Simulation summary

GaS (R-3m), Cr substituting for S, 25% Cr by optPBE-vdW (remark: doubtful) → net spin magnetization integrated over the cell 0.250 μB, largest local spin magnetic moment μ_spin 0.250 μB
BaIrRhSi2 (I-4m2), neutral antisite iridium on the silicon sublattice, calculated in a cell of 25 atoms by MS-PBEl → D(E) averaged from about 0.4 eV below to about 0.4 eV above EF 0.426 states/eV per atom
IrRuY4 (C2/c), neutral missing yttrium atom (4-fold site), vs. pure elements, 24 atoms/cell by DFT (PBEsol) → E_f 2.18 eV
KMnTe2(100) surface (I-4m2), film 10.7 angstroms in thickness by DFT-LDA → net magnetization 0.93 Bohr magnetons per atom
Mg2RaS3 (Immm) by r2SCAN+D4 → volume 23.7 A^3/atom
Mg2SeTe (Cm), selenium-site antimony (site 2 of 2), 1 out of 12 by r2SCAN meta-GGA → substitution energy E_sub 3.27 eV
hexagonal perovskite BaNiO3, nickel-site copper, 1 out of 6 by PBEsol+SOC → net spin magnetization integrated over the cell 1.001 μB, largest local spin magnetic moment μ_spin 0.370 μB, maximum on-site orbital magnetic moment (absolute value) 0.021 μB
RuScTa2 (Immm) by DFT-LDA → D(E) averaged from about 0.2 eV below to about 0.2 eV above EF 0.762 states/eV per atom, mean magnitude of the group velocity on the Fermi surface 3.882 10⁵ m/s